Computed values

[PET-OMat-S (machine-learned potential)] GePb [F-43m]: shear modulus (Hill average) = 22.12 GPa, Young's modulus (Hill average) = 54.05 GPa, elastic constant C11 = 54.81 GPa, elastic constant C12 = 21.16 GPa, elastic constant C44 = 26.57 GPa, Poisson's ratio (Hill average) = 0.222
[optB88-vdW] θ-NTa, -3% biaxial strain parallel to (0001): density of states within about 0.2 eV of the Fermi level = 0.031 states/eV per atom, energy relative to the unstrained cell = 52.07 meV/atom, mean in-plane stress, positive in tension = -26.57 GPa
[r2SCAN] ThGeSe [I4/mmm], +2.4% uniaxial strain along [100]: volume = 25 Å³/atom
[LAK] cubic Laves phase CaRh₂: density of states within about 0.2 eV of the Fermi level = 0.986 states/eV per atom
[PET-OMAD-S+D3(BJ) (machine-learned potential)] Ga₂SeTe [R3m]: lowest optical phonon at the zone centre (negative if imaginary) = 48.58 cm⁻¹
[r2SCAN] HfO₆Sr₂Zr [P4/mmm]: density = 6.363 g/cm³, mean distance to the nearest neighbour = 2.233 Å, lattice constant a = 4.132 Å, lattice constant c = 8.267 Å, mean distance from the Zr site to its 6 nearest neighbours = 2.070 Å
[optB88-vdW] rock-salt AgF [Fm-3m], -2.4% uniaxial strain along [001] (remark: doubtful; without LO-TO splitting): highest zone-center phonon = 211 cm-1 [lab value: unstrained AgF (NaCl structure, Fm-3m): zone-centre TO phonon = 5.1 THz]
[BLYP] CoNiSi₃V [R3m]: density of states within about 0.4 eV of the Fermi level = 0.582 states/eV per atom